First-principles data

Crystal & Space group & System & Theory & Remark & Result \\
\hline
InGaZnO$_4$ (amorphous, quench rate = 3 K/ps) & - & O atom (bonded to 3 Ga; 3.94 Å from the defect) at interstitial H (charge +1; as a hydroxyl; nearest metals Ga at 2.3 Å, Zn at 2.4 Å, Zn at 2.5 Å, Ga at 2.6 Å and Zn at 3.2 Å) & LAK on r²SCAN geometries & such values missed their lab check; a learned potential made the glass & nuclear quadrupole coupling constant C_Q of ¹⁷O 4.77 MHz \\
reactant complex of the gas-phase oxidative addition RhCp + H2O → RhHCp(OH) & - & triplet state & r²SCAN-D4//ωB97X-D3(BJ) & not checked against measurements & H − H(separated reactants) at 298 K -69.1 kJ mol⁻¹ \\
pristine Mo(110) & - & MoOCl4 adsorbed on a full inhibitor layer of trimethoxy(propyl)silane (bound by Si(nPr)(OMe)3 → SiC5H13O2* + CH2O* + ½ H2; 2.0 per nm²), less one molecule per cell,, in-plane cell area 1.54 nm², pressure of the gas 10 Pa & transition-state theory on rev-vdW-DF2//r²SCAN+rVV10 & not checked against measurements; its electronic state is in doubt; with estimated vibrations & log10 θ$_{mol}$,eq (fractional, non-reactive) at 400 °C 0.0 \\
CH$_3$OH on Pt(111) & - & - & RPBE//rev-vdW-DF2 & the same calculation in rev-vdW-DF2 missed its lab check & E$_{ads}$ (negative if bound) 0.06 eV; E$_f$ [CH$_4$(g)/H$_2$O(g)/H$_2$(g) reference] 1.34 eV \\
HCl(ads) on Si-terminated TiSi$_2$(111), C54 phase & - & - & r²SCAN+rVV10//rev-vdW-DF2 & the same calculation in rev-vdW-DF2 missed its lab check on binding energies & ΔG$_{ads}$ (harmonic approximation, 200 °C, 10 Pa) 0.73 eV; ΔG$_{ads}$ (harmonic approximation, 300 °C, 10 Pa) 0.92 eV; ΔG$_{ads}$ (harmonic approximation, 400 °C, 10 Pa) 1.10 eV \\
α-quartz O$_2$Si & - & iridium substitutional on silicon, most stable geometry for each charge state & HSE & the supercell may bias an open shell's anisotropy; not checked against measurements & strain derivative of the defect formation energy, dE_f/dε, for biaxial tension in the (001) plane, q = -1, E$_F$ at the VBM 17 meV/%; strain derivative of the defect formation energy for uniaxial stress along [100] (tensile strain positive), charge state -1, E$_F$ at the VBM, minimum over defect orientations -53 meV/%; maximum strain derivative of the defect formation energy over orientations, uniaxial tension along [100], charge state -1, Fermi level at the VBM 42 meV/% \\
gallium zinc oxide (amorphous, 5 Ga per 1 Zn) & - & Ga atom (neighbours O at 1.88, 1.89, 1.89 and 1.90 Å; nearest metal Ga at 2.96 Å; 2.02 Å from the defect) at an O vacancy holding one H (charge 0; as H on metal; the missing O was bonded to 3 Ga; nearest metals Ga at 1.7 Å, Ga at 1.8 Å, Ga at 2.0 Å, Ga at 3.2 Å and Ga at 3.5 Å) & r²SCAN & a learned potential made the glass; this form is never the stable one in HSE06 & site-projected s spin magnetisation (PAW sphere) 0.028 electrons; p-orbital spin population in the atom's PAW sphere 0.022 electrons; d-projected spin population within the atomic PAW sphere 0.010 electrons \\
monoclinic Ga$_2$O$_3$ & - & arsenic substitutional on oxygen, 3-fold Ga-coordinated O site, mean distance 1.91 Å, total magnetic moment 1 μB for q = 0 and 0 μB for q = -1 & r²SCAN & one charge is never the lowest (negative U); such energies were too low in their lab check & vertical photoionisation energy for electron release from charge state -1 1.87 eV \\
CF$_4$/a-Si$_3$N$_4$ (4.3 NH$_2$ nm⁻², 4.3 NH nm⁻²) & - & adsorbed as the whole molecule, 0.86 per square nanometre & ωB97M-V//r²SCAN+rVV10 & not checked against measurements; one small patch, and a learned potential made the glass; the surface is metastable, as it has a lower form & adsorption energy E$_{ads}$ (negative = exothermic) -0.29 eV \\
the aqueous half-reaction [Sn(OH)3(H2O)3]⁺ + 2 e⁻ ⇌ [Sn(OH)3]⁻ + 3 H2O & - & - & r²SCAN-D4/SMD//B3LYP-D4 with 12 explicit outer waters & the method's mean absolute error on like measurements is 0.30 V; a structure keeps a stray imaginary mode & E°_red (vs. SHE) -0.23 V \\
gas-phase dissociative ionization e⁻ + Sn(OMe)4 → Sn(OMe)3 + OCH3⁺ (rearranged) + 2 e⁻ & - & - & PBE0-D3(BJ)//ωB97X-D3(BJ) & not checked against measurements & thermochemical threshold at 0 K 10.20 eV \\
free-standing α-Al$_2$O$_3$(01$\bar{1}$2) thin film (corundum, R$\bar{3}$c, 8 cation layers) & - & indexed with a = 4.8 Å, b = 4.8 Å, c = 13.0 Å, no adsorbates & r²SCAN+rVV10 & this method missed its lab check & interlayer relaxation between cation layers 1 and 2 relative to the bulk (numbered from the surface, averaged over both faces) -9.7 %; interlayer relaxation between cation layers 2 and 3 relative to the bulk (numbered from the surface, averaged over both faces) 2.8 %; interlayer relaxation between cation layers 3 and 4 relative to the bulk (numbered from the surface, averaged over both faces) -1.0 %; interlayer relaxation between cation layers 4 and 5 relative to the bulk (numbered from the surface, averaged over both faces) 0.1 % \\
Ru(0001) with one hcp-bound O atom per four top-layer Ru atoms (2×2 periodicity) & - & C atom (bonded to H and 2 C; one of 5 alike) of intact adsorbed PhSH, adsorption density 0.99 nm⁻² & RPBE ΔSCF on r²SCAN+rVV10 geometries & not checked against measurements; at best metastable, as a reacted form is lower & core-level C 1s binding-energy shift (relative to C bonded to H and 2 C in gaseous PhSH, 1.39 and 1.39 Å from its heavy neighbours, after adding the adsorbate-free surface's work function) -0.89 eV \\
V_O defect in the interface region of a-Al$_2$O$_3$ on a-InGaZnO$_4$ & - & a-InGaZnO$_4$ side of interface 1, d = 0.2 Å & HISS & one site in one model; the glass itself may hold the carrier; a lower structure may be missing; the same calculation in HSE06 missed its lab check & E(+2/0) − E$_V$, with E$_V$ of amorphous InGaZnO$_4$ 3.33 eV \\
CoSi$_2$ (cobalt silicide) & - & close-packed B-type step (triangular microfacet) on the (111) surface, CaF2 type, unreconstructed, intact Si-Co-Si terrace layer, step height 1 layer, vicinal plane (221), terrace width 10.8 Å, 3rd lowest-energy edge (PBEsol, midpoint μ), min. CN = 4 at Co, ΔN_Si = −1 per period vs. bulk + terraces & GGA-PBEsol & such dipoles came out smaller than the few measured ones & step-edge dipole p$_{step}$ per unit cell along the step (positive if the work function drops) 0.467 D \\
t-HfO$_2$ (110) slab in vacuum (P42/nmc, 6 cation layers) & - & indexing cell 3.6 Å × 3.6 Å × 5.2 Å, H$_2$O uptake of 1 per 26 Å² per side & r²SCAN+rVV10 & not checked against measurements; it may have no barrier to the lower form; the bare film was held to its symmetry; sensitive to the arrangement of H; only metastable & change in ionization potential relative to the bare film (from the bulk VBM, averaged over both surfaces) -0.98 eV \\
Ni$_2$Si (nickel silicide) & Pnma, no. 62 & (100) surface plane, outer planes as cut: Ni/Ni/Si/Si at depths of 0.0/0.6/0.9/1.2 Å, axes: 5.0 × 3.7 × 7.0 Å & rev-vdW-DF2 & not checked against measurements & surface energy per unit area 2.0 J/m^2 \\
gas-phase reaction Nb(CF3)Cl4 → NbCl4 + CF3 & - & - & a collision-limit estimate on PBE0-D3(BJ) & not checked against measurements & upper-limit estimate of log10(k$_∞$ / s⁻¹) at T = 200 °C 5.1; upper-limit estimate of log10(k$_∞$ / s⁻¹) at T = 300 °C 7.5; upper-limit estimate of log10(k$_∞$ / s⁻¹) at T = 400 °C 9.1 \\
CHC(CF$_3$)O on Rh(111) & - & - & rev-vdW-DF2 & - & net Bader charge of the adsorbate -0.66 e; work function change upon adsorption at one adsorbate per 1.01 nm² 0.30 eV; highest harmonic wavenumber of the adsorbate 2847 cm^-1 \\
4H-CSi & P6$_3$mc, no. 186 & complex formed by a boron substitutional on silicon and a fluorine substitutional on carbon, most stable geometry for each charge state & HSE & it may have changed its form; not checked against measurements & change in defect formation energy at +2% biaxial strain in the (001) plane for charge state +2, with the Fermi level at the VBM 156 meV \\
clean copper (111) surface & - & ordered monolayer of the thiol C2H6S (R-SH → RS* + ½ H2, R = ethyl), 5.21 × 10¹⁴ molecules/cm², 2 per cell & optB88-vdW on rev-vdW-DF2 geometries & not checked against measurements; without the metal adatoms that real thiolates bind & monolayer formation energy per molecule from the uncoated substrate and the vapor (negative values favorable) -1.22 eV \\
Ti + Bi system (two neutral atoms in free space) & - & lowest-energy electronic solution found & scalar-relativistic r²SCAN & - & E(HOMO) at a distance of 1.3 Å -4.37 eV; E(HOMO) at a distance of 1.4 Å -3.92 eV; E(HOMO) at a distance of 1.5 Å -3.36 eV; E(HOMO) at a distance of 1.6 Å -3.93 eV; E(HOMO) at a distance of 1.8 Å -4.10 eV; E(HOMO) at a distance of 2 Å -4.10 eV \\
the reaction Al(CH3)3Br* → Al(CH3)3* + Br* on W(110) & - & - & optB88-vdW//rev-vdW-DF2 & this method puts whole depositions too far uphill; a bond is so stretched that an adsorbate may be little more than its pieces & reaction energy with each species adsorbed separately 0.05 eV \\
AsB & F$\bar{4}$3m, no. 216 & vacancy-type Frank partial dislocation, 1/3⟨111⟩ partial dislocation, line along ⟨110⟩, fault in the (111) plane, core configuration of lowest energy found, periodic dipoles with 14 Å between cores & dielectric-dependent r²SCAN hybrid on r²SCAN geometries & the same calculation in HSE06 missed its lab check & energy of the highest occupied state above the bulk valence band maximum, taken over both cores, for a bulk band gap of 1.9 eV 0.03 eV; lowest unoccupied level relative to the bulk VBM (over both cores, bulk band gap 1.9 eV) 1.26 eV \\